Ga2Se2S (Imm2) by r2SCAN with spin–orbit coupling -> spin splitting of the valence band 0.00 meV, spin splitting ΔCB 0.00 meV, conduction-band spin-splitting coefficient α 0.24 eV Å
NbIBrCl2 (Immm) by r2SCAN with spin–orbit coupling -> spin splitting of the valence band 0.00 meV, k-linear spin-splitting coefficient of the valence band 0.00 eV Å, spin splitting ΔCB 0.00 meV, conduction-band spin-splitting coefficient α 0.00 eV Å
CsKU2O7 (P4/mmm) by r2SCAN with spin–orbit coupling -> spin splitting of the valence band 0.00 meV, k-linear spin-splitting coefficient of the valence band 0.00 eV Å, spin splitting ΔCB 0.00 meV, conduction-band spin-splitting coefficient α 0.00 eV Å
MnBC5O5Cl2 (Fdd2) by r2SCAN with spin–orbit coupling -> spin splitting of the valence band 3 meV, spin splitting ΔCB 0.00 meV
La3AsTe6 (Cmc21) by r2SCAN with spin–orbit coupling -> spin splitting of the valence band 47 meV, k-linear spin-splitting coefficient of the valence band 0.35 eV Å, spin splitting ΔCB 0.00 meV
Nb3TeBr3Cl4 (P3m1) by r2SCAN with spin–orbit coupling -> spin splitting of the valence band 0.00 meV, spin splitting ΔCB 0.00 meV
Bi3ZrNbO9 (P21) by r2SCAN with spin–orbit coupling -> spin splitting of the valence band 2 meV, spin splitting ΔCB 170 meV, conduction-band spin-splitting coefficient α 0.89 eV Å
In(TeO3)F (P21/c) by r2SCAN with spin–orbit coupling -> spin splitting of the valence band 0.00 meV, k-linear spin-splitting coefficient of the valence band 0.00 eV Å, spin splitting ΔCB 0.00 meV, conduction-band spin-splitting coefficient α 0.00 eV Å
LaTiTaO6 (C2) by r2SCAN with spin–orbit coupling -> spin splitting of the valence band 20 meV, spin splitting ΔCB 9 meV, conduction-band spin-splitting coefficient α 0.07 eV Å
Ge3H (R-3m) by r2SCAN with spin–orbit coupling -> spin splitting of the valence band 0.00 meV, k-linear spin-splitting coefficient of the valence band 0.00 eV Å, spin splitting ΔCB 0.00 meV, conduction-band spin-splitting coefficient α 0.00 eV Å
CH5PO3N2 (P-1) by r2SCAN with spin–orbit coupling -> spin splitting of the valence band 0.00 meV, k-linear spin-splitting coefficient of the valence band 0.00 eV Å, spin splitting ΔCB 0.00 meV, conduction-band spin-splitting coefficient α 0.00 eV Å
CsRbAg2Br4 (P4/mmm) by r2SCAN with spin–orbit coupling -> spin splitting of the valence band 0.00 meV, k-linear spin-splitting coefficient of the valence band 0.00 eV Å, spin splitting ΔCB 0.00 meV, conduction-band spin-splitting coefficient α 0.00 eV Å
YAgSnSe3 (Cmcm) by r2SCAN with spin–orbit coupling -> spin splitting of the valence band 0.00 meV, k-linear spin-splitting coefficient of the valence band 0.00 eV Å, spin splitting ΔCB 0.00 meV, conduction-band spin-splitting coefficient α 0.00 eV Å
NiH6I2 (C2/m) by r2SCAN with spin–orbit coupling -> spin splitting of the valence band 0.00 meV, k-linear spin-splitting coefficient of the valence band 0.00 eV Å, spin splitting ΔCB 0.00 meV, conduction-band spin-splitting coefficient α 0.00 eV Å
C4H5ON2I (P-1) by r2SCAN with spin–orbit coupling -> spin splitting of the valence band 0.00 meV, k-linear spin-splitting coefficient of the valence band 0.00 eV Å, spin splitting ΔCB 0.00 meV, conduction-band spin-splitting coefficient α 0.00 eV Å
Ba2Lu(BO3)2Cl (P21/m) by r2SCAN with spin–orbit coupling -> spin splitting of the valence band 0.00 meV, k-linear spin-splitting coefficient of the valence band 0.00 eV Å, spin splitting ΔCB 0.00 meV, conduction-band spin-splitting coefficient α 0.00 eV Å
KGa(SO4)2 (C2/m) by r2SCAN with spin–orbit coupling -> spin splitting of the valence band 0.00 meV, k-linear spin-splitting coefficient of the valence band 0.00 eV Å, spin splitting ΔCB 0.00 meV, conduction-band spin-splitting coefficient α 0.00 eV Å
Cu2ZrSe2S (C2/m) by r2SCAN with spin–orbit coupling -> spin splitting of the valence band 0.00 meV, k-linear spin-splitting coefficient of the valence band 0.00 eV Å, spin splitting ΔCB 0.00 meV, conduction-band spin-splitting coefficient α 0.00 eV Å
KScGeSe3 (P21/m) by r2SCAN with spin–orbit coupling -> spin splitting of the valence band 0.00 meV, k-linear spin-splitting coefficient of the valence band 0.00 eV Å, spin splitting ΔCB 0.00 meV, conduction-band spin-splitting coefficient α 0.00 eV Å
ScGa2AlS6 (C2/c) by r2SCAN with spin–orbit coupling -> spin splitting of the valence band 0.00 meV, k-linear spin-splitting coefficient of the valence band 0.00 eV Å, spin splitting ΔCB 0.00 meV, conduction-band spin-splitting coefficient α 0.00 eV Å
CsRb2Br3 (Immm) by r2SCAN with spin–orbit coupling -> spin splitting of the valence band 0.00 meV, k-linear spin-splitting coefficient of the valence band 0.00 eV Å, spin splitting ΔCB 0.00 meV, conduction-band spin-splitting coefficient α 0.00 eV Å
CdPdPt2O6 (Cmmm) by r2SCAN with spin–orbit coupling -> spin splitting of the valence band 0.00 meV, k-linear spin-splitting coefficient of the valence band 0.00 eV Å, spin splitting ΔCB 0.00 meV, conduction-band spin-splitting coefficient α 0.00 eV Å
LiYNiGe (F-43m) by r2SCAN with spin–orbit coupling -> spin splitting of the valence band 14 meV, spin splitting ΔCB 0.00 meV
C16H6F4N4 (P21/c) by r2SCAN with spin–orbit coupling -> spin splitting of the valence band 0.00 meV, k-linear spin-splitting coefficient of the valence band 0.00 eV Å, spin splitting ΔCB 0.00 meV, conduction-band spin-splitting coefficient α 0.00 eV Å